BeIn$_2$S$_4$ (Fd-3m, No. 227)
functional: r2SCAN with the gap of HSE06, with independent particles
highest principal long-wave refractive index: 2.50
energy of the single oscillator that stands for its dispersion: 6.5 eV

Pd$_2$InSb(100) (P4/mmm, No. 123)
functional: DFT (PBEsol)
surface energy: 0.6 J/m2